Calculated properties

a layer of atomic N on the Si-terminated hexagonal MoSi2(10-11) surface, 5.6 N atoms/nm² by RPBE on rescaled rev-vdW-DF2 geometries (remark: the same calculation in rev-vdW-DF2 missed its lab check on pure metals; the layer reconstructs the surface, and other reconstructions may be lower; metastable, as a structure with another adatom moved lies lower) → average adsorption energy per N atom relative to NH3(g) − 3/2 H2(g), negative if exothermic 0.55 eV
layer of N adatoms on Al/Ir-terminated IrAl(110), 5.9 N atoms per nm² by RPBE on rescaled rev-vdW-DF2 geometries (remark: the same calculation in rev-vdW-DF2 missed its lab check on pure metals; the layer reconstructs the surface, and other reconstructions may be lower; metastable, as a structure with two adatoms bonded lies lower) → average adsorption energy per N atom relative to NH3(g) − 3/2 H2(g), negative if exothermic 1.65 eV
a layer of atomic N on the Si/Ti-terminated Ti5Si3(0001) surface, 4.2 N atoms/nm² by r2SCAN+rVV10 on rescaled rev-vdW-DF2 geometries (remark: the same calculation in rev-vdW-DF2 missed its lab check on pure metals; the slab may have a lower magnetic state; metastable, as a structure with one of the layer's atoms under the surface lies lower) → average adsorption energy per N atom relative to NH3(g) − 3/2 H2(g), negative if exothermic -0.86 eV
atomic N adlayer on the Si-terminated TaSi2(10-12) surface, 4.9 N atoms per nm² by r2SCAN+rVV10 on rescaled rev-vdW-DF2 geometries (remark: the same calculation in rev-vdW-DF2 missed its lab check on pure metals) → average adsorption energy per N atom relative to NH3(g) − 3/2 H2(g), negative if exothermic -0.19 eV
stepped Mo(321) carrying a layer of N atoms, 5.4 N atoms per nm² by r2SCAN+rVV10 on rescaled rev-vdW-DF2 geometries (remark: the same calculation in rev-vdW-DF2 missed its lab check on pure metals) → average adsorption energy per N atom relative to NH3(g) − 3/2 H2(g), negative if exothermic -0.94 eV